DFT results

compound	case	method	remark	result
dried non-crystalline SiO2 with strained, surface-exposed Si and free OH at an areal density of 1.4 nm⁻²	Si atom (bonded to 3 H and N; one of 3 alike) of intact adsorbed trisilylamine, 0.69 nm⁻² coverage	PBEsol ΔSCF on r²SCAN+rVV10 geometries	not checked against measurements; one small patch, and a learned potential made the glass; the surface is metastable, as it has a lower form; at best metastable, as a reacted form is lower	Si 2p3/2 XPS chemical shift vs. the Si atom bonded to 3 H and N in the free SiH3(NSi2H6) molecule 0.55 eV
bare W(110)	Si atom (bonded to 2 H and N, and to 2 W of the surface; one of 2 alike) of intact adsorbed trisilylamine, coverage 0.88 per nm²	RPBE ΔSCF on r²SCAN+rVV10 geometries	not checked against measurements; partly dissociated, with a bond stretched by over 18%; at best metastable, as a reacted form is lower	Si 2p3/2 core-level shift with respect to gaseous SiH3(NSi2H6) (its Si bound to 3 H and N) after addition of the adsorbate-free surface work function -1.81 eV
Ru(0001) with a quarter monolayer of atomic oxygen adsorbed at hcp hollows in a (2×2) arrangement	Si atom (in SiH; bonded to H, and to O and 2 Ru of the surface) of reacted SiH3 (split into SiH2 (on O and Ru) and H (on Ru)), 0.99 nm⁻² coverage	PBEsol ΔSCF on r²SCAN+rVV10 geometries	not checked against measurements; other products may be lower	ΔE_B(Si 2p3/2) relative to Si bound to 4 H in SiH4(g), with the adsorbate-free work function φ added to the Fermi-referenced E_B -2.02 eV
bare α-Al2O3(0001)	Si atom (in Cl5Si2; bonded to 3 Cl and Si) of reacted Si2Cl6 (split into Cl5Si2 (on Al and O) and Cl (on Al)), coverage 0.73 per nm²	r²SCAN ΔSCF on r²SCAN+rVV10 geometries	not checked against measurements; other products may be lower	Si 2p3/2 core-level shift (CLS) from the line of Si with bonds to 3 Cl and to Si in gas-phase Si2Cl6 -1.79 eV; initial-state Si 2p3/2 binding energy shift with respect to Si bound to 3 Cl and another Si in gaseous Si2Cl6 -0.68 eV; final-state contribution to the Si 2p3/2 core-level shift relative to Si bonded to 3 Cl and Si in gas-phase Si2Cl6 -1.11 eV
bare monoclinic-phase ZrO2 (-111) substrate	Si atom (in C3H9Si; bonded to 3 C, and to O of the surface) of reacted SiMe3Cl (split into C3H9Si (on O) and Cl (on Zr)), 0.75 nm⁻² coverage	PBEsol ΔSCF on r²SCAN+rVV10 geometries	not checked against measurements; other products may be lower	Si 2p3/2 photoelectron line shift in binding energy, with Si coordinated to 3 C and one Cl in TMCS vapor set to zero -1.07 eV
bare β-Si3N4 (0001) surface	Si atom (in C3H9Si; bonded to 3 C, and to N of the surface) of the adsorbed product of the step SiMe3(NMe2) → SiMe3* + NMe2*, 0.67 nm⁻² coverage	PBEsol ΔSCF on r²SCAN+rVV10 geometries	not checked against measurements; the surface is metastable, as it has a lower form; the product may have lower forms	Si 2p3/2 XPS chemical shift vs. Si bonded to N and 3 C in gas-phase DMATMS 0.76 eV
pristine RuAl(110)	Si atom (bonded to 2 H and 2 I) of intact adsorbed SiH2I2, 1.00 nm⁻² coverage	PBEsol ΔSCF on r²SCAN+rVV10 geometries	not checked against measurements; at best metastable, as a reacted form is lower	Si 2p3/2 CLS (reference: Si bonded to 2 H and 2 I in SiH2I2 gas, adsorbate-free surface WF added) -2.09 eV
O(2×1)/Mo(110) with threefold-hollow adsorption at θ_O = 0.5	Si atom (in H6NSi3; bonded to 2 H and N, and to Mo of the surface) of reacted trisilylamine (split into H6NSi3 (on Mo and O) and 3 × H (on Mo)), 0.89 nm⁻² coverage	r²SCAN ΔSCF on r²SCAN+rVV10 geometries	not checked against measurements; other products may be lower	Si 2p3/2 core-level shift with respect to gaseous SiH3(NSi2H6) (its Si bound to 3 H and N) after addition of the adsorbate-free surface work function -2.19 eV; initial-state part of the Si 2p3/2 shift (relative to Si bonded to 3 H and N in gaseous SiH3(NSi2H6), after adding the adsorbate-free surface's work function) 0.74 eV; final-state (screening) part of the Si 2p3/2 shift (relative to Si bonded to 3 H and N in gaseous SiH3(NSi2H6), after adding the adsorbate-free surface's work function) -2.93 eV
bare monoclinic-phase HfO2 (-111) substrate	Si atom (in H6NSi2; bonded to 3 H and N; one of 2 alike) of reacted trisilylamine (split into SiH3 (on O) and H6NSi2 (on Hf)), 0.76 nm⁻² coverage	PBEsol ΔSCF on r²SCAN+rVV10 geometries	not checked against measurements; other products may be lower	Si 2p3/2 XPS chemical shift vs. the Si atom bonded to 3 H and N in the free SiH3(NSi2H6) molecule -1.18 eV
Si(100)-(2×1), with one H on each dimer atom	Si atom (in Cl5Si2; bonded to 3 Cl and Si) of the adsorbed product of the step Si-H* + Si2Cl6 → Si-Si(SiCl3)Cl2* + HCl (SiCl3 = trichlorosilyl), coverage 0.85 per nm²	HSE06 ΔSCF on r²SCAN+rVV10 geometries	not checked against measurements; the product may have lower forms	Si 2p3/2 core-level shift (CLS) from the line of Si with bonds to 3 Cl and to Si in gas-phase Si2Cl6 -1.75 eV
(2×2) phase of fcc-site O on Ir(111) at 1/4 ML coverage	Si atom (in Cl2Si; bonded to 2 Cl, and to O and Ir of the surface) of reacted SiHCl3 (split into Cl2Si (on Ir and O), H (on O) and Cl (on Ir)), 0.98 nm⁻² coverage	RPBE ΔSCF on r²SCAN+rVV10 geometries	not checked against measurements; other products may be lower	Si 2p3/2 XPS chemical shift with respect to Si bound to H and 3 Cl in gas-phase SiHCl3, aligned to the vacuum level by adding the adsorbate-free surface's work function -2.51 eV
clean Cu(100)	Si atom (in SiH2; bonded to 2 H, and to 4 Cu of the surface) of reacted SiH4 (split into SiH2 (on Cu) and 2 × H (on Cu)), 0.99 nm⁻² coverage	r²SCAN ΔSCF on r²SCAN+rVV10 geometries	not checked against measurements; other products may be lower	ΔE_B(Si 2p3/2) relative to Si bound to 4 H in SiH4(g), with the adsorbate-free work function φ added to the Fermi-referenced E_B -2.47 eV; Si 2p3/2 BE shift due to initial-state effects, relative to Si with bonds to 4 H in SiH4 vapor, with the adsorbate-free surface's WF added 1.26 eV; Si 2p3/2 binding-energy shift due to final-state effects, relative to silicon bonded to 4 hydrogen atoms in gaseous SiH4, after adding the work function of the surface without adsorbates -3.73 eV
a-InGaZnO4 functionalized with OH at 6.9 groups/nm²	Si atom (in ClH2Si; bonded to 2 H and Cl, and to O of the surface) of reacted SiH2Cl2 (split into ClH2Si (on O) and Cl (on Ga)), 0.86 nm⁻² coverage	HSE06 ΔSCF on r²SCAN+rVV10 geometries	not checked against measurements; one small patch, and a learned potential made the glass; the surface is metastable, as it has a lower form; other products may be lower	Si 2p3/2 core-electron binding energy shift (ΔCEBE) from Si attached to 2 H and 2 Cl in an isolated SiH2Cl2 molecule -2.03 eV